Computed values

second transition state in the aqueous cleavage of the Si-O bond of Si(OH)3-OAl(OH)2(H2O) (a cluster model of a silicate of Al) by H3PO4, 3 further explicit waters, etchant at 1 mol/L, associative path; at this point: H transfer; ωB97M-V/SMD//B3LYP-D4; Wiberg bond index (WBI) for the Si-O bond to the departing group 0.62; charge of the central Si in Knizia's intrinsic atomic orbital scheme 1.89 e; IAO-derived partial atomic charge on the O being displaced -0.96 e
hexagonal La2O3 (space group P-3m1), Vac(O) defect, charge -2, spin 1, on the O site with 4 La at a mean 2.39 Å, about C3v symmetry, nucleus: O with 4 La at 2.31 to 2.44 Å, 2.42 Å from the atom with the most spin, mean of 3 alike; PBEsol on HSE06 geometries; ¹⁷O isotropic hyperfine coupling constant -0.07 MHz; ¹⁷O anisotropic HFCC A_aniso (A∥ = A_iso + 2A_aniso) -1.40 MHz; ¹⁷O NQCC 1.10 MHz; spin-up minus spin-down electron count in the atom's Voronoi cell 0.114 electrons
amorphous In-Ga-Zn-O (In:Ga:Zn = 4:2:3), In atom (with a share of the trapped electrons; neighbours O at 2.08, 2.19, 2.20 and 2.34 Å; nearest metal In at 2.81 Å; 2.25 Å from the defect) at an O vacancy (charge 0; the missing O was bonded to 4 In; nearest metals In at 2.2 Å, In at 2.2 Å, In at 2.4 Å, In at 2.4 Å and In at 3.1 Å); r²SCAN (remark: a learned potential made the glass); change in s-orbital occupation in the atomic sphere relative to the same atom in the defect-free structure 0.12
bare, distorted (100) surface of cubic TaN, O atom (bonded to C, and to Ta of the surface) of intact adsorbed acetic acid, 0.65 nm⁻² coverage; RPBE ΔSCF on r2SCAN+rVV10 geometries (remark: not checked against measurements; the thin slab distorts; the surface is metastable, as it has a lower form; the slab is probably too thin, so it may be 0.4 eV off; at best metastable, as a reacted form is lower); O 1s core-level shift (CLS) from O bound to C in gas-phase AcOH after conversion to the vacuum scale by adding the adsorbate-free surface's work function -3.15 eV
gaseous SiMe3(CF3)⁺, doublet, cation of: trimethyl(trifluoromethyl)silane; ωB97X-D3(BJ); min. Si-C distance (centre to ligand) 1.833 Å; longest Si–C distance from the central atom to a ligand 2.471 Å; min ∠C-Si-C 96 °; largest angle subtended at Si by two C atoms 119 °
Ge–Sn bond cleavage in GeH3-SnH3 (a cluster model of GeSn) by OH⁻ in aqueous solution, direct mechanism with no adduct intermediate, 3 additional explicit waters, etchant concentration 1 mol/L; ωB97M-V/SMD//B3LYP-D4 (remark: this method missed its lab check); ΔG‡ at 25 °C (maximum rise in G from the reactants or any prior minimum) 106.2 kJ/mol; log10 of the per-bond transition state theory rate in s⁻¹ at 25 °C in 1 M etchant -5.8; log10 of the dilute-limit bimolecular TST rate constant per bond in M⁻¹ s⁻¹ at 25 °C -5.8
the gas-phase reaction [Ge(OMe)2]2 → 2 Ge(OMe)2; r2SCAN-D4//PBE0-D3(BJ) (remark: not checked against measurements); ΔH_diss(298 K) 103.3 kJ/mol
β-Ga2O3 (space group C2/m), Ca on Ga's site next to interstitial H, charge 0, at a 6-fold site of Ga, C1 symmetry, local vibrational mode: the 2nd highest of 3, a bend or wag of H across its bond to O; r²SCAN; deuterium isotopic shift Δν in the harmonic approximation (D substituted for the defect H) -364.2 cm^-1; harmonic H/D frequency ratio with the defect's H replaced by D 1.383; harmonic isotopic shift on replacing ¹⁶O with ¹⁸O at a site 1.00 Å from the defect's H -2.1 cm^-1
monoclinic HfO2 (space group P21/c), interstitial F next to interstitial H, net spin 1 μB at charge -1 and 0 μB at charge -2, in a metastable form at charge -1; r²SCAN (remark: one charge is never the lowest (negative U); the pair isn't bound at some charges; such barriers missed their lab check, and real ones can be far lower); Marcus barrier for conduction-band electron capture by the -1 charge state 0.09 eV
fluorinated monoclinic ZrO2(-111), with 18.0 F per nm², ligand transfer F* + Ga(NMe2)3 → NMe2* + GaF(NMe2)2, which hands NMe2 to a top Zr atom (originally bonded to 5 F and 3 O), 1.33 nm² cell; transition-state theory on rev-vdW-DF2//r2SCAN+rVV10 (remark: r2SCAN+rVV10 missed its lab check on barriers; a higher saddle may lie on the way; a lower path may exist; the products lie above the transition state; the starting site has a lower form; the surface is metastable, as it has a lower form); log10 of the rate constant (s⁻¹) from the adsorbed state at 150 °C 8.3; log10 of the rate constant (s⁻¹) from the adsorbed state at 250 °C 9.3; log10 of the rate constant (s⁻¹) from the adsorbed state at 350 °C 9.9
a single Rh adatom at an A step (with a square microfacet), with Ni in every second site of its edge, of Rh(111); GGA-PBEsol (remark: the added element's arrangement is assumed); ΔE(terrace → step foot) -1.191 eV
amorphous In-Ga-Zn-O (In:Ga:Zn = 1:3:2), O atom (neighbours Ga at 1.84 Å (which has 4 O), Ga at 1.86 Å (5 O), Zn at 1.91 Å (5 O)), non-defective cell, melt-quench realization 3, spectrum broadened by 1 eV, photon energies calibrated using the experimental ZnO peak; r2SCAN with half a core hole (remark: not checked against measurements; a learned potential made the glass); cross section at the 1st of 3 maxima in the O K-edge NEXAFS spectrum 1.04 Mb; σ_abs at O K-edge peak 2 of 3 0.89 Mb; σ_abs at the 3rd of 3 O K-edge peaks 0.51 Mb
substitutional nitrogen impurity (N_O) in an amorphous oxide of Ga and Zn in the atomic ratio 1:2, O site with Ga–O = 1.82 Å and Zn–O = 1.92, 1.99 Å before defect formation, E_F = E_CBM, chemical potentials from ½N2 and ½O2; DD-PBE0 (remark: a learned potential made the glass; not checked against measurements, and a related check on crystals missed; a single hole may be bound too weakly; one site in one model); formation energy of the defect in the 0 charge state 4.46 eV
interstitial F at the Σ5 (310)[001] symmetric tilt grain boundary in CsCl-type NiAl, 1.29 solute atoms per nm²; r2SCAN + Landauer transport (remark: this method missed its lab check on pure metals' clean boundaries); segregation-induced change in GB specific resistance 0.090 fΩ m²; RA 0.665 fΩ m²; average reflection probability R 40.0 %; area-normalised Landauer conductance, G/A 0.6010 ×10¹⁵ S/m²
Cl in place of one Ti atom 0.2 Å below the Si/Ti-terminated Ti5Si3(0001) surface, Cl relaxes off the site; rev-vdW-DF2 (remark: this method missed its lab check on pure metals; reference state: not fully relaxed); energy of segregation from the corresponding site 5.1 Å deep to this site (negative if favorable) -2.42 eV
Mo(110) surface reaction cyclo[CH2CH2CHCHCH]* → HCp* + H* (HCp = cyclopentadiene); rev-vdW-DF2; d(C–H) at the transition state for the bond being cleaved 1.50 Å; rigid-slab imaginary frequency at the first-order saddle point, given as a positive number 807 cm^-1; net Bader charge on the adsorbate in the activated complex -1.02 e; zero-point energy correction to the forward activation energy -0.12 eV
Ru(0001)-(2×2) with 0.25 ML of O in hcp sites, C atom (bonded to H, 2 C and Pt; one of 2 alike) of intact adsorbed Pt(MeCp)Me3, 0.99 nm⁻² coverage; PBEsol ΔSCF on r2SCAN+rVV10 geometries (remark: its lab check passed, but had no case like this; partly dissociated, with a bond stretched by over 18%); C 1s core-level binding energy (CLBE, Fermi-level reference, aligned to one measured peak) 284.11 eV
isolated system of one neutral phosphorus atom and one neutral xenon atom, collision treated classically, repulsive wall only, lowest state found, as a function of relative translational energy; scalar-relativistic r2SCAN (remark: not checked against measurements); diffusion cross section at 100 eV 4.72 Å²; diffusion cross section at 300 eV 2.71 Å²; diffusion cross section at 1000 eV 1.34 Å²; diffusion cross section at 3000 eV 0.632 Å²
polar Pca2₁ phase of Hf0.5Zr0.5O2 with 12.5 cat.% Gd and compensating vacancies on 3.12% of O sites, biaxially strained (0%) (111) film, one Hf14Zr14Gd4O62 special quasi-random supercell, monodomain state, direction 1 the long axis and direction 3 the polar axis, with P measured from fluorite; GGA-PBEsol (remark: not checked against measurements); stiffness tensor element c11 315 GPa; stiffness tensor element c22 362 GPa; stiffness tensor element c33 365 GPa; stiffness tensor element c23 129 GPa; stiffness tensor element c13 112 GPa; stiffness tensor element c12 137 GPa
amorphous In-Ga-Zn-O (In:Ga:Zn = 1:1:4), O atom (bonded to 3 In and 1 Zn at 1.94 to 2.16 Å), pristine, quenched model 2; r2SCAN with semicore states (remark: such values missed their lab check; a learned potential made the glass); C_Q (e²qQ/h) of ¹⁷O 1.67 MHz
reaction of Si(OH)3(OAl(OH)2(H2O)) with HF in water to yield SiF(OH)3 and Al(OH)3(H2O), un-ionized molecules at 1 M in pure water, without explicit solvation; r2SCAN-D4/SMD//B3LYP-D4 (remark: checked against only a few measurements; the continuum hydrates HF too weakly); reaction Gibbs energy Δ_rG at 25 °C -18.6 kJ/mol
gaseous VS2, name: vanadium disulfide; r2SCAN-D4//ωB97X-D3(BJ) (remark: not checked against measurements; not a one-electron transition, so may not be a spectrum's first strong band); VDE (anion) 2.87 eV
polar Pca2₁ phase of HfO2 with 6.25 cat.% Al and compensating vacancies on 1.56% of O sites, cell and ions relaxed to zero stress, single Hf30Al2O63 SQS cell, single-domain state, 1 along the long axis, 3 along P measured from the fluorite phase; DFT-LDA (remark: not checked against measurements); piezoelectric stress constant e33 -1.34 C/m²; piezoelectric stress constant e31 -1.27 C/m²; piezoelectric stress constant e32 -1.47 C/m²; piezoelectric stress constant e15 -0.23 C/m²; piezoelectric stress constant e24 0.91 C/m²
hydroxylated α-Al2O3(0001), with 15.3 bridging OH per nm², surface O atom (bonded to H and Al, and to Ge of the adsorbate; donating an H bond to O; 0.2 Å above the adsorbate-free surface's top heavy atom) beside intact adsorbed GeF4, coverage 0.73 per nm²; r2SCAN ΔSCF on r2SCAN+rVV10 geometries (remark: its lab check passed, but had no case like this); oxygen 1s ionisation energy referred to the adsorbate-free surface's vacuum level after calibration against a single measured line 537.24 eV; O 1s core-level shift with respect to the substrate line 3.00 eV; ΔBE_initial(O 1s) vs. substrate peak 2.64 eV; core-hole screening contribution to the O 1s BE shift relative to the substrate signal 0.36 eV
amorphous In-Ga-Zn oxide (In:Ga:Zn = 2:1:1), Ga atom (with a share of the trapped electrons; neighbours O at 1.82, 1.94 and 2.02 Å; nearest metal Zn at 2.34 Å; 2.41 Å from the defect) at interstitial H (charge -1; as a hydroxyl; nearest metals Ga at 2.4 Å, In at 2.7 Å, In at 2.7 Å, In at 2.8 Å and In at 2.8 Å); r2SCAN ΔSCF (remark: not checked against measurements; a learned potential made the glass; metals trap two of the electrons, and in HSE06 such forms are almost never as stable as charge +1; without the cell's charged background, about 0.2 eV higher per unit of positive charge); ΔE_B(Ga 2p) with respect to the pristine-film Ga average -0.57 eV
C (space group Fd-3m), Hg on C's site, net spin 2 μB at charge 0 and 1 μB at charge -1; HISS (remark: the spin is unsure; such values missed their lab check); Franck–Condon relaxation energy in charge state 0 after a vertical transition from charge state -1 0.15 eV; S_HR in charge state 0, from the geometry of charge state -1 4.6; effective phonon energy at charge 0, 0/-1 configuration coordinate 33 meV; Franck–Condon relaxation energy in charge state -1 after a vertical transition from charge state 0 0.15 eV; S_HR in charge state -1, from the geometry of charge state 0 4.4; effective phonon energy at charge -1, 0/-1 configuration coordinate 35 meV
O-deficient, Be-doped monoclinic ZrO2 (P21/c), 3.12% of cation sites holding Be and 1.56% of O sites empty for charge neutrality, epitaxially strained to the (001) plane of the polar phase at 0% biaxial strain, in its own lowest-energy orientation, single Zr31BeO63 SQS; r2SCAN+rVV10; cell volume divided by the number of cation sites 34.90 Å3; average biaxial film stress σ_f (compressive negative) 0.4 GPa
reaction GaF3(g) + SiH2Cl2(g) → Ga(SiHCl2)F2(g) + HF(g); transition-state theory with Eckart tunneling on ωB97M-V//ωB97X-D3(BJ) (remark: not checked against measurements); log10(k_∞/cm³ molecule⁻¹ s⁻¹) at 100 °C -32.9; log10(k_∞/cm³ molecule⁻¹ s⁻¹) at 200 °C -29.0; log10(k_∞/cm³ molecule⁻¹ s⁻¹) at 300 °C -26.4; log10(k_∞/cm³ molecule⁻¹ s⁻¹) at 400 °C -24.5
Zn(C2H3N3)(H2O)5²⁺ (aq), octahedral, singlet, ligand bound by 1 ring N, protonated at ring N; ligand, in any protonation state: 1,2,3-triazole; ωB97M-V/SMD//B3LYP-D4 with no outer waters; Zn–N(ring) Wiberg bond index 0.16; minimum Zn–water Wiberg bond order 0.10; max Wiberg BO for Zn–aqua bonds 0.11
α-cristobalite SiO2(101) surface with 4.9 single silanol groups per nm², gain peak (mostly the antisymmetric C-H stretch of CH3 bonded to C) in the infrared difference spectrum (after less before, reacting groups only, field normal to the surface, 20 cm-1 line width) of the step O-H* + Hf(NEtMe)4 → O-Hf(NEtMe)3* + HNEtMe, computational cell 1.6 nm² in area; r2SCAN+rVV10 (remark: not checked against measurements; the product may have lower forms); IR intensity gained per cell (single-line equivalent at equal height) 43 km/mol
gas-phase ion-pair formation e⁻ + Zr(iPr)(OMe)3 → Zr(OMe)3⁺ + iPr⁻ + e⁻; PBE0-D3(BJ)//ωB97X-D3(BJ) (remark: not checked against measurements); thermochemical reaction threshold ΔE(0 K) 8.82 eV
CH3NCNCH2(ads) on CoSi2(111) with Si termination; rev-vdW-DF2 (remark: this method missed its lab check); formation energy referenced to gas-phase CH4, NH3 and H2 4.07 eV